Simulation summary

compound & symmetry & system & method & maximum first-shell Cl–neighbour separation r$_{max}$ [Å] & perpendicular strain ε$_{⊥}$ along the (001) normal [%] \\
\hline
Na$_{2}$AgCl$_{3}$ & No. 71 & -2% (001) biaxial strain & hybrid DFT (HSE06) & 2.827 & 1.970 \\